First-principles data

Task: estimate the PBEsol on HSE06 geometries result for a defect pair of a substitutional gold dopant and a vanadium interstitial defect in elemental silicon (charge +1, spin 1/2, about C2v symmetry, nucleus: Si with 4 Si at 2.33 to 2.42 Å and 1 V at 2.47 Å, 2.47 Å from the atom with the most spin, mean of 2 alike) (remark: the ground state is unsure; may be spin-contaminated; rough, as it's sensitive to the k-mesh; the isotropic part lacks core polarization).
Answer: isotropic ²⁹Si hyperfine coupling a 8.96 MHz and axial ²⁹Si hyperfine coupling b (A∥ = a + 2b) 1.85 MHz

Q: What does HSE06 give for Ga_Si–V_Si in zinc-blende SiGe (F-43m) (an ordered alloy, charge 0, spin 1/2, about C1 symmetry, nucleus: Si with 4 Ge at 2.39 to 2.42 Å, 6.0 Å from the atom with the most spin) (remark: the isotropic part lacks core polarization)?
A: The isotropic ²⁹Si hyperfine coupling a is -14.2 MHz and the axial ²⁹Si hyperfine coupling b (A∥ = a + 2b) is -3.63 MHz.

Q: What does r2SCAN on HSE06 geometries give for Si_N–Si_N in β-trisilicon tetranitride (P6_3/m) (charge -1, spin 1/2, on the N site with 3 Si at a mean 1.73 Å and the N site with 3 Si at a mean 1.73 Å, about C1 symmetry, nucleus: Si with 4 Si at 2.17 to 2.25 Å, part of the defect, 2.17 Å from the atom with the most spin) (remark: this charge is never the stable one; the isotropic part lacks core polarization)?
A: The isotropic ²⁹Si hyperfine coupling a is -7.69 MHz and the axial ²⁹Si hyperfine coupling b (A∥ = a + 2b) is -2.12 MHz.

Q: What does HSE06 give for Sc_Hf–Si_Hf in monoclinic hafnium(IV) oxide (charge 0, spin 1/2, about C1 symmetry, nucleus: Si with 5 O at 1.67 to 1.84 Å, part of the defect, 1.73 Å from the atom with the most spin) (remark: a lower, rearranged state exists; the isotropic part lacks core polarization)?
A: The isotropic ²⁹Si hyperfine coupling a is 20.8 MHz and the axial ²⁹Si hyperfine coupling b (A∥ = a + 2b) is -0.48 MHz.

Task: estimate the r2SCAN on HSE06 geometries result for P on Si's site next to a vacancy of Si in 3C-SiC (F-43m) (3C polytype, charge 0, spin 3/2, about Cs symmetry, nucleus: Si with 4 C at 1.84 to 1.90 Å, 1.84 Å from the atom with the most spin) (remark: the isotropic part lacks core polarization).
Answer: isotropic ²⁹Si hyperfine coupling a 9.87 MHz and axial ²⁹Si hyperfine coupling b (A∥ = a + 2b) -0.14 MHz

Q: What does PBEsol on HSE06 geometries give for Al_Si–Hf_Si in alpha-quartz silicon(IV) oxide (charge 0, spin 1/2, about C1 symmetry, nucleus: Si with 4 O at 1.60 to 1.62 Å, 5.46 Å from the atom with the most spin) (remark: HSE06, which gave the structure, may spread the hole too far; the isotropic part lacks core polarization)?
A: The isotropic ²⁹Si hyperfine coupling a is 1.36 MHz and the axial ²⁹Si hyperfine coupling b (A∥ = a + 2b) is -0.33 MHz.

Q: What does PBEsol on HSE06 geometries give for the point defect Si_Al in theta-aluminum(III) oxide (charge 0, spin 1/2, on the Al site with 4 O at a mean 1.77 Å, about C1 symmetry, nucleus: Si with 4 O at 1.69 to 1.75 Å, part of the defect and with the most spin) (remark: this charge is never the stable one; the isotropic part lacks core polarization)?
A: The isotropic ²⁹Si hyperfine coupling a is -604 MHz and the axial ²⁹Si hyperfine coupling b (A∥ = a + 2b) is -29.4 MHz.

Task: estimate the DD-PBE0 on HSE06 geometries result for Si on Al's site next to Zn on Al's site in wurtzite AlN (P63mc) (charge +1, spin 1/2, about C1 symmetry, nucleus: Si with 4 N at 1.74 to 1.79 Å, part of the defect, 3.76 Å from the atom with the most spin) (remark: the isotropic part lacks core polarization).
Answer: isotropic ²⁹Si hyperfine coupling a 1.42 MHz and axial ²⁹Si hyperfine coupling b (A∥ = a + 2b) -0.23 MHz

Task: estimate the DD-PBE0 on HSE06 geometries result for C_N–N_O in sinoite (disilicon dinitride oxide) (charge -1, spin 1/2, about C1 symmetry, nucleus: Si with 4 N at 1.62 to 1.77 Å, 4.38 Å from the atom with the most spin) (remark: the isotropic part lacks core polarization).
Answer: isotropic ²⁹Si hyperfine coupling a -24.0 MHz and axial ²⁹Si hyperfine coupling b (A∥ = a + 2b) -2.33 MHz

Task: estimate the DD-PBE0 on HSE06 geometries result for P_Si–V_Si in zircon (ZrSiO4) (charge 0, spin 1/2, about Cs symmetry, nucleus: Si with 4 O at 1.62 to 1.64 Å, 3.38 Å from the atom with the most spin) (remark: the isotropic part lacks core polarization).
Answer: isotropic ²⁹Si hyperfine coupling a 0.24 MHz and axial ²⁹Si hyperfine coupling b (A∥ = a + 2b) -0.38 MHz

Task: estimate the DD-PBE0 on HSE06 geometries result for Mg_B–Si_B in h-boron nitride (P6_3/mmc) (at the measured lattice, charge +1, spin 1/2, about C1 symmetry, nucleus: Si with 4 N at 1.63 to 1.99 Å, part of the defect, 4.05 Å from the atom with the most spin) (remark: the isotropic part lacks core polarization).
Answer: isotropic ²⁹Si hyperfine coupling a -9.41 MHz and axial ²⁹Si hyperfine coupling b (A∥ = a + 2b) -2.33 MHz

Q: What does PBEsol on HSE06 geometries give for F_O–Si_Hf in hafnium(IV) silicate (I4_1/amd) (charge +2, spin 1/2, about C1 symmetry, nucleus: Si with 4 O at 1.57 to 1.67 Å, 1.67 Å from the atom with the most spin) (remark: the isotropic part lacks core polarization)?
A: The isotropic ²⁹Si hyperfine coupling a is 24.2 MHz and the axial ²⁹Si hyperfine coupling b (A∥ = a + 2b) is -0.48 MHz.

Task: estimate the PBEsol on HSE06 geometries result for Ga_Ge–Si_Ge in rutile germanium(IV) oxide (P4_2/mnm) (charge 0, spin 1/2, about Cs symmetry, nucleus: Si with 6 O at 1.74 to 1.84 Å, part of the defect, 1.84 Å from the atom with the most spin) (remark: the isotropic part lacks core polarization).
Answer: isotropic ²⁹Si hyperfine coupling a 13.2 MHz and axial ²⁹Si hyperfine coupling b (A∥ = a + 2b) -0.18 MHz

Task: estimate the r2SCAN on HSE06 geometries result for Mo on In's site next to Si on In's site in bixbyite In2O3 (Ia-3) (charge +2, spin 1, on the In site with 6 O at a mean 2.19 Å and the In site with 6 O at a mean 2.19 Å, about C1 symmetry, nucleus: Si with 4 O at 1.68 to 1.70 Å, part of the defect, 3.38 Å from the atom with the most spin) (remark: the isotropic part lacks core polarization).
Answer: isotropic ²⁹Si hyperfine coupling a -2.46 MHz and axial ²⁹Si hyperfine coupling b (A∥ = a + 2b) -0.40 MHz